Task: estimate the r²SCAN+rVV10 result for Cd2Hg3Rh8Hf7 [P4/mmm].
Answer: magnetic moment 0.00 μB per atom